Simulation summary

Calculations on an O atom (bonded to 1 In and 3 Zn; 3.58 Å from the defect) at an O vacancy (charge 0; the missing O was bonded to 2 In and 2 Zn; nearest metals In at 1.7 Å, Zn at 2.1 Å, Zn at 2.4 Å, In at 2.6 Å and Zn at 3.2 Å) in amorphous In-Zn-O with In:Zn = 1:2 with HSE06 on r2SCAN geometries (remark: such values missed their lab check; a learned potential made the glass; it may ionize in a larger cell) yield an oxygen-17 quadrupolar coupling C_Q of -2.28 MHz.
With HSE06 on r2SCAN geometries, we obtain for an O atom (bonded to 3 In; to 4 In without the defect; 1.56 Å from the defect) at interstitial H (charge +1; as a hydroxyl; nearest metals Zn at 2.4 Å, Ga at 2.5 Å, In at 2.6 Å, In at 2.8 Å and In at 2.9 Å) in a-In–Ga–Zn–O with cation ratio In:Ga:Zn = 4:1:1 (remark: such values missed their lab check; a learned potential made the glass) an oxygen-17 quadrupolar coupling C_Q of 2.92 MHz.
Calculations on an O atom (bonded to 1 In, 1 Ga and 2 Zn; 2.58 Å from the defect) at interstitial H (charge -1; as H on metal; nearest metals Ga at 1.7 Å, Zn at 1.9 Å, Zn at 2.6 Å, Ga at 3.1 Å and Ga at 3.3 Å) in a-In–Ga–Zn–O with cation ratio In:Ga:Zn = 1:4:1 with HSE06 on r2SCAN geometries (remark: such values missed their lab check; a learned potential made the glass; usually not the lowest form at this charge; the sign means little, as η is near 1) yield an oxygen-17 quadrupolar coupling C_Q of -3.23 MHz.
Calculations on an O atom (bonded to 1 In and 2 Ga; 2.52 Å from the defect) at an O vacancy with one H 2.6 Å away (charge -1; as H on metal; the missing O was bonded to 3 In and 1 Ga; the metals nearest to the vacant site are In at 1.7 Å, Ga at 2.2 Å, In at 2.2 Å, Ga at 2.5 Å and Ga at 3.5 Å) in amorphous In-Ga-O with In:Ga = 2:1 with LAK on r2SCAN geometries (remark: such values missed their lab check; a learned potential made the glass; metals trap two of the electrons, and in HSE06 such forms are almost never as stable as charge +1) yield an oxygen-17 quadrupolar coupling C_Q of 6.32 MHz.
Calculations on an O atom (bonded to 1 In and 1 Ga; 3.13 Å from the defect) at an O vacancy with one H 3.4 Å away (charge +1; as H on metal; the missing O was bonded to 1 In and 3 Ga; the metals nearest to the vacant site are Ga at 1.8 Å, Ga at 2.0 Å, Ga at 2.2 Å, In at 2.7 Å and Ga at 3.3 Å) in amorphous In-Ga oxide (In:Ga = 1:2) with r²SCAN (remark: such values missed their lab check; a learned potential made the glass) yield an oxygen-17 quadrupolar coupling C_Q of -6.60 MHz and an electric field gradient asymmetry parameter of 0.51.
With r²SCAN, we obtain for an O atom (bonded to 1 In, 1 Ga and 2 Zn; 2.96 Å from the defect) at an O vacancy holding one H (charge -1; as H on metal; the missing O was bonded to 1 In and 2 Ga; nearest metals Ga at 1.7 Å, Ga at 1.8 Å, In at 2.4 Å, Zn at 2.8 Å and Zn at 3.2 Å) in InGaZnO$_4$ in the amorphous phase (remark: such values missed their lab check; a learned potential made the glass; metals trap two of the electrons, and in HSE06 such forms are almost never as stable as charge +1) an oxygen-17 quadrupolar coupling C_Q of -1.91 MHz and an electric field gradient asymmetry parameter of 0.01.
With r²SCAN, we obtain for an O atom (bonded to 3 Ga at 1.85 to 1.90 Å) (the highest in coupling of 3 such) in amorphous In-Ga-O with In:Ga = 1:5 (melt-quench model no. 7, without defects) (remark: such values missed their lab check; a learned potential made the glass) an oxygen-17 quadrupolar coupling C_Q of 6.21 MHz and an electric field gradient asymmetry parameter of 0.09.
With r²SCAN, we obtain for an O atom (bonded to 3 Ga; 3.42 Å from the defect) at interstitial H (charge -1; as a hydroxyl; nearest metals Zn at 2.4 Å, In at 2.5 Å, In at 2.5 Å, Ga at 2.7 Å and Ga at 2.7 Å) in a-In–Ga–Zn–O with cation ratio In:Ga:Zn = 2:3:1 (remark: such values missed their lab check; a learned potential made the glass; metals trap two of the electrons, and in HSE06 such forms are almost never as stable as charge +1) an oxygen-17 quadrupolar coupling C_Q of 6.23 MHz and an electric field gradient asymmetry parameter of 0.26.
Calculations on an O atom (bonded to 1 Ga and 2 Zn; 3.79 Å from the defect) at interstitial H (charge -1; as a hydroxyl; nearest metals Zn at 2.4 Å, Zn at 2.4 Å, Zn at 2.5 Å, Zn at 2.6 Å and Ga at 2.7 Å) in amorphous Ga-Zn-O with Ga:Zn = 1:1 with LAK on r2SCAN geometries (remark: such values missed their lab check; a learned potential made the glass; metals trap two of the electrons; includes a lasting rearrangement of the glass) yield an oxygen-17 quadrupolar coupling C_Q of 4.96 MHz.
Calculations on an O atom (bonded to 3 In and 1 Zn; 2.78 Å from the defect) at an O vacancy with one H 2.2 Å away (charge -1; as H on metal; the missing O was bonded to 3 In and 1 Ga; the metals nearest to the vacant site are Ga at 1.6 Å, In at 2.2 Å, In at 2.5 Å, In at 2.5 Å and Ga at 3.4 Å) in a-In–Ga–Zn–O with cation ratio In:Ga:Zn = 2:1:2 with r²SCAN (remark: such values missed their lab check; a learned potential made the glass; it may ionize in a larger cell; metals trap two of the electrons, and in HSE06 such forms are almost never as stable as charge +1) yield an oxygen-17 quadrupolar coupling C_Q of -2.14 MHz and an electric field gradient asymmetry parameter of 0.30.
Calculations on an O atom (bonded to 2 In and 1 Ga; 3.17 Å from the defect) at an O vacancy (charge 0; the missing O was bonded to 2 In, 1 Ga and 1 Zn; nearest metals In at 1.4 Å, Ga at 1.7 Å, In at 2.5 Å, Zn at 2.6 Å and In at 3.5 Å) in a-In–Ga–Zn–O with cation ratio In:Ga:Zn = 10:1:1 with LAK on r2SCAN geometries (remark: such values missed their lab check; a learned potential made the glass) yield an oxygen-17 quadrupolar coupling C_Q of -3.68 MHz.
With HSE06 on r2SCAN geometries, we obtain for an O atom (bonded to 1 In and 2 Zn; to 2 In and 2 Zn without the defect; 2.51 Å from the defect) at an O vacancy with one H 2.7 Å away (charge -1; as H on metal; the missing O was bonded to 1 In, 1 Ga and 1 Zn; the metals nearest to the vacant site are Zn at 1.8 Å, In at 1.8 Å, In at 2.8 Å, In at 2.9 Å and Ga at 3.1 Å) in a-In–Ga–Zn–O with cation ratio In:Ga:Zn = 4:2:3 (remark: such values missed their lab check; a learned potential made the glass; metals trap two of the electrons, and in HSE06 such forms are almost never as stable as charge +1) an oxygen-17 quadrupolar coupling C_Q of -3.49 MHz.
With LAK on r2SCAN geometries, we obtain for an O atom (bonded to 4 Zn; to 5 Zn without the defect; 3.74 Å from the defect) at interstitial H (charge -1; as a hydroxyl; nearest metals Zn at 2.3 Å, Zn at 2.4 Å, Zn at 2.6 Å, Ga at 2.6 Å and Zn at 2.6 Å) in amorphous Ga-Zn-O with Ga:Zn = 1:5 (remark: such values missed their lab check; a learned potential made the glass; metals trap two of the electrons, and in HSE06 such forms are almost never as stable as charge +1; includes a lasting rearrangement of the glass; the sign means little, as η is near 1) an oxygen-17 quadrupolar coupling C_Q of -1.90 MHz.
Calculations on an O atom (bonded to 1 In and 2 Zn; to 2 In and 2 Zn without the defect; 3.22 Å from the defect) at interstitial H (charge -1; as a hydroxyl; nearest metals Zn at 2.4 Å, Zn at 2.5 Å, In at 2.7 Å, In at 2.8 Å and In at 3.0 Å) in amorphous In-Zn-O with In:Zn = 2:1 with HSE06 on r2SCAN geometries (remark: such values missed their lab check; a learned potential made the glass; metals trap two of the electrons, and in HSE06 such forms are almost never as stable as charge +1; includes a lasting rearrangement of the glass; the sign means little, as η is near 1) yield an oxygen-17 quadrupolar coupling C_Q of 1.83 MHz.
Calculations on an O atom (bonded to 1 Ga and 2 Zn; 2.60 Å from the defect) at an O vacancy holding one H (charge -1; as H on metal; the missing O was bonded to 2 Ga and 2 Zn; nearest metals Zn at 1.8 Å, Zn at 2.2 Å, Ga at 2.7 Å, Ga at 3.1 Å and Ga at 3.4 Å) in amorphous In-Ga-Zn oxide (In:Ga:Zn = 1:3:6) with HSE06 on r2SCAN geometries (remark: such values missed their lab check; a learned potential made the glass; it may ionize in a larger cell; metals trap two of the electrons, and in HSE06 such forms are almost never as stable as charge +1) yield an oxygen-17 quadrupolar coupling C_Q of 4.49 MHz.
With HSE06 on r2SCAN geometries, we obtain for an O atom (bonded to 3 In at 2.13 to 2.15 Å) in amorphous In-Zn-O with In:Zn = 5:1 (melt-quench model no. 7, without defects) (remark: such values missed their lab check; a learned potential made the glass; the sign means little, as η is near 1) an oxygen-17 quadrupolar coupling C_Q of 2.75 MHz.
Calculations on an O atom (bonded to 2 Ga and 1 Zn; to 1 Ga and 2 Zn without the defect; 2.76 Å from the defect) at interstitial H (charge -1; as H on metal; nearest metals Ga at 1.6 Å, Zn at 1.9 Å, Zn at 3.1 Å, In at 3.2 Å and In at 3.3 Å) in a-In–Ga–Zn–O with cation ratio In:Ga:Zn = 2:1:3 with r²SCAN (remark: such values missed their lab check; a learned potential made the glass; usually not the lowest form at this charge; includes a lasting rearrangement of the glass) yield an oxygen-17 quadrupolar coupling C_Q of 5.44 MHz and an electric field gradient asymmetry parameter of 0.31.
With HSE06 on r2SCAN geometries, we obtain for an O atom (of a hydroxyl; neighbours Ga at 2.12 Å (which has 5 O), In at 2.15 Å (5 O), In at 2.27 Å (6 O); H at 0.975 Å; 0.97 Å from the defect) at interstitial H (charge -1; as a hydroxyl; nearest metals In at 2.4 Å, Ga at 2.5 Å, In at 2.8 Å, In at 2.8 Å and In at 3.2 Å) in a-In–Ga–Zn–O with cation ratio In:Ga:Zn = 2:1:1 (remark: such values missed their lab check; a learned potential made the glass; it may ionize in a larger cell; metals trap two of the electrons, and in HSE06 such forms are almost never as stable as charge +1; includes a lasting rearrangement of the glass) an oxygen-17 quadrupolar coupling C_Q of -5.07 MHz and an electric field gradient asymmetry parameter of 0.26.
With r²SCAN, we obtain for an O atom (bonded to 3 Ga at 1.87 to 1.92 Å) in amorphous Ga-Zn oxide (Ga:Zn = 5:1) (defect-free, quenched sample 8) (remark: such values missed their lab check; a learned potential made the glass) an oxygen-17 quadrupolar coupling C_Q of 6.08 MHz and an electric field gradient asymmetry parameter of 0.23.
With HSE06 on r2SCAN geometries, we obtain for an O atom (bonded to 4 In; 2.94 Å from the defect) at an O vacancy holding one H (charge +1; as H on metal; the missing O was bonded to 4 In; nearest metals In at 1.9 Å, In at 2.2 Å, In at 2.2 Å, In at 2.7 Å and In at 3.4 Å) in In$_2$O$_3$ in the amorphous phase (remark: such values missed their lab check; a learned potential made the glass) an oxygen-17 quadrupolar coupling C_Q of -1.15 MHz.
With HSE06 on r2SCAN geometries, we obtain for an O atom (bonded to 2 In and 2 Ga; 3.89 Å from the defect) at interstitial H (charge +1; as a hydroxyl; nearest metals Zn at 2.3 Å, In at 2.4 Å, Ga at 2.6 Å, In at 2.6 Å and Ga at 2.8 Å) in a-In–Ga–Zn–O with cation ratio In:Ga:Zn = 1:2:1 (remark: such values missed their lab check; a learned potential made the glass; the sign means little, as η is near 1) an oxygen-17 quadrupolar coupling C_Q of -1.81 MHz.
Calculations on an O atom (of a hydroxyl; neighbours Ga at 1.86 Å (which has 5 O), In at 2.11 Å (6 O); H at 1.015 Å; 1.01 Å from the defect) at interstitial H (charge +1; as a hydroxyl; nearest metals Ga at 2.3 Å, In at 2.7 Å, In at 2.7 Å, In at 2.9 Å and In at 2.9 Å) in a-In–Ga–Zn–O with cation ratio In:Ga:Zn = 3:1:2 with HSE06 on r2SCAN geometries (remark: such values missed their lab check; a learned potential made the glass; includes a lasting rearrangement of the glass) yield an oxygen-17 quadrupolar coupling C_Q of 5.90 MHz and an electric field gradient asymmetry parameter of 0.43.
Calculations on an O atom (bonded to 1 In and 2 Ga; 3.69 Å from the defect) at interstitial H (charge +1; as a hydroxyl; nearest metals Ga at 2.4 Å, Zn at 2.6 Å, In at 3.0 Å, Ga at 3.1 Å and Zn at 3.3 Å) in amorphous In-Ga-Zn oxide (In:Ga:Zn = 1:3:2) with r²SCAN (remark: such values missed their lab check; a learned potential made the glass; the sign means little, as η is near 1) yield an oxygen-17 quadrupolar coupling C_Q of 4.65 MHz and an electric field gradient asymmetry parameter of 0.93.
Calculations on an O atom (of a hydroxyl; neighbours Ga at 1.88 Å (which has 4 O), Zn at 1.96 Å (4 O); H at 0.993 Å; 0.99 Å from the defect) at interstitial H (charge +1; as a hydroxyl; nearest metals Zn at 2.4 Å, Ga at 2.4 Å, Zn at 2.5 Å, Zn at 2.7 Å and Ga at 2.9 Å) in amorphous Ga-Zn-O with Ga:Zn = 1:2 with HSE06 on r2SCAN geometries (remark: such values missed their lab check; a learned potential made the glass) yield an oxygen-17 quadrupolar coupling C_Q of 6.15 MHz and an electric field gradient asymmetry parameter of 0.63.
With HSE06 on r2SCAN geometries, we obtain for an O atom (bonded to 3 Ga at 1.84 to 1.93 Å) in Ga$_2$O$_3$ in the amorphous phase (melt-quench model no. 5, without defects) (remark: such values missed their lab check; a learned potential made the glass) an oxygen-17 quadrupolar coupling C_Q of 6.43 MHz.
Calculations on an O atom (bonded to 1 In and 3 Zn; 3.83 Å from the defect) at an O vacancy holding one H (charge -1; as H on metal; the missing O was bonded to 1 In and 2 Zn; nearest metals Zn at 1.9 Å, Zn at 2.0 Å, In at 2.4 Å, In at 2.7 Å and Zn at 2.8 Å) in a-In–Ga–Zn–O with cation ratio In:Ga:Zn = 5:1:6 with LAK on r2SCAN geometries (remark: such values missed their lab check; a learned potential made the glass; metals trap two of the electrons, and in HSE06 such forms are almost never as stable as charge +1) yield an oxygen-17 quadrupolar coupling C_Q of -1.60 MHz.
Calculations on an O atom (bonded to 1 Ga and 2 Zn at 1.82 to 1.98 Å) in amorphous Ga-Zn-O with Ga:Zn = 2:1 (melt-quench model no. 3, without defects) with HSE06 on r2SCAN geometries (remark: such values missed their lab check; a learned potential made the glass) yield an oxygen-17 quadrupolar coupling C_Q of 4.98 MHz.
Calculations on an O atom (bonded to 1 In, 1 Ga and 1 Zn; to 1 In, 2 Ga and 1 Zn without the defect; 2.70 Å from the defect) at an O vacancy (charge 0; the missing O was bonded to 1 In and 2 Zn; nearest metals Zn at 1.6 Å, Zn at 1.7 Å, In at 1.8 Å, Zn at 2.8 Å and In at 3.0 Å) in a-In–Ga–Zn–O with cation ratio In:Ga:Zn = 1:1:4 with LAK on r2SCAN geometries (remark: such values missed their lab check; a learned potential made the glass) yield an oxygen-17 quadrupolar coupling C_Q of 3.93 MHz.
Calculations on an O atom (bonded to 4 Zn; 3.52 Å from the defect) at interstitial H (charge -1; as a hydroxyl; nearest metals Zn at 2.2 Å, Zn at 2.3 Å, Zn at 2.4 Å, Zn at 2.4 Å and Zn at 2.5 Å) in amorphous In-Zn oxide (In:Zn = 1:5) with r²SCAN (remark: such values missed their lab check; a learned potential made the glass; metals trap two of the electrons, and in HSE06 such forms are almost never as stable as charge +1; includes a lasting rearrangement of the glass) yield an oxygen-17 quadrupolar coupling C_Q of 2.23 MHz and an electric field gradient asymmetry parameter of 0.43.
With r²SCAN, we obtain for an O atom (bonded to 1 In and 3 Zn at 1.91 to 2.13 Å) in amorphous In-Zn-O with In:Zn = 1:3 (melt-quench model no. 7, without defects) (remark: such values missed their lab check; a learned potential made the glass; the sign means little, as η is near 1) an oxygen-17 quadrupolar coupling C_Q of -1.95 MHz and an electric field gradient asymmetry parameter of 0.95.
Calculations on an O atom (bonded to 1 In and 2 Ga at 1.90 to 2.08 Å) in amorphous In-Ga-O with In:Ga = 1:1 (melt-quench model no. 6, without defects) with r²SCAN (remark: such values missed their lab check; a learned potential made the glass) yield an oxygen-17 quadrupolar coupling C_Q of 5.07 MHz and an electric field gradient asymmetry parameter of 0.32.
Calculations on an O atom (bonded to 2 In and 2 Ga; to 2 In and 1 Ga without the defect; 3.30 Å from the defect) at interstitial H (charge +1; as a hydroxyl; nearest metals Zn at 2.3 Å, Ga at 2.4 Å, In at 2.6 Å, Ga at 3.0 Å and In at 3.0 Å) in a-In–Ga–Zn–O with cation ratio In:Ga:Zn = 3:2:1 with HSE06 on r2SCAN geometries (remark: such values missed their lab check; a learned potential made the glass) yield an oxygen-17 quadrupolar coupling C_Q of -1.99 MHz.